Calculated properties

Within hybrid DFT (HSE06), an Al vacancy in corundum (Al2O3) (charge -1, spin 1, about C1 symmetry, nucleus: O with 3 Al at 1.87 to 1.94 Å, with the most spin, mean of 2 alike) is found to have a PAW-sphere p spin population of the atom of 0.646 electrons.
Within scalar-relativistic CCSD(T), an isolated pair of neutral V and Fe atoms (lowest electronic state found, relative to the separate atoms) (remark: not checked against measurements) is found to have an interaction energy at a separation of 0.25 Å of 6740.6 eV, an interaction energy at a separation of 0.3 Å of 4309.5 eV, an interaction energy at a separation of 0.35 Å of 2898.0 eV, an interaction energy at a separation of 0.4 Å of 2044.3 eV, an interaction energy at a separation of 0.45 Å of 1490.4 eV and an interaction energy at a separation of 0.5 Å of 1062.9 eV.